{"compound": "TaNbN2", "space_group": "Pmm2", "method": "rev-vdW-DF2", "remark": "doubtful: it includes the strain energy of another functional's geometry", "total energy minus that of the P-6m2 configuration in which 25% of pairs are unlike [meV per atom]": -1.819}